DFT results

amorphous InGaZnO4 of low density (5.53 g/cm³), In atom (neighbours O at 2.10, 2.17 and 2.28 Å; nearest metal Zn at 3.33 Å; 2.19 Å from the defect) with the most spin in its sphere at an O vacancy holding one H (charge 0; as H on metal; the missing O was bonded to 2 In and 1 Zn; nearest metals Zn at 1.9 Å, In at 2.2 Å, In at 2.2 Å, In at 3.2 Å and Zn at 3.2 Å) by r2SCAN (remark: a learned potential made the glass; it may ionize in a larger cell; this form is never the stable one in HSE06) => s contribution to the local spin moment in the PAW sphere 0.264 electrons, p-projected spin density integrated over the atomic PAW sphere 0.079 electrons, l = 2 spin population in the atom's PAW augmentation sphere -0.006 electrons
methylated a-SiO₂ slab modeling SiOCH, bearing 2.8 Si-CH₃ groups and 1.4 OH groups per nm², reaction [C2H3O2]* + RuCpEt(CO)2 → [C2H3O2]Ru(C5H5)Et(CO)* + CO (RuCpEt(CO)2 = dicarbonyl(cyclopentadienyl)(ethyl)ruthenium) at a full inhibitor layer of acetic acid (bound by AcOH + OH* → C2H3O2* + H2O; 0.7 per nm²), surface cell area 1.45 nm² by r²SCAN+rVV10 (remark: not checked against measurements; an unconfirmed saddle; one patch of a glass that a learned potential made; the slab may have a lower form) => transition-state energy relative to the separated reactants 1.98 eV, activation energy from the adsorbed state 2.57 eV
the gas-phase dissociative electron attachment e⁻ + n-C3F7OCF=CF2 → CF3CFCF2OCFCF2 + F⁻, parent molecule: perfluoro(propyl vinyl ether) by r²SCAN-D4//ωB97X-D3(BJ) (remark: not checked against measurements) => thermochemical reaction threshold ΔE(0 K) 1.54 eV
amorphous Ga2O3, Ga atom (with a share of the trapped electrons; neighbours O at 1.92, 1.94 and 1.97 Å; nearest metal Ga at 2.87 Å; 1.43 Å from the defect) at an O vacancy (charge 0; the missing O was bonded to 4 Ga; nearest metals Ga at 1.4 Å, Ga at 2.0 Å, Ga at 2.1 Å, Ga at 2.2 Å and Ga at 3.4 Å) by LAK on r²SCAN geometries (remark: such values missed their lab check; a learned potential made the glass) => ⁷¹Ga quadrupole coupling constant (C_Q) -28.4 MHz, electric-field-gradient (EFG) asymmetry η 0.52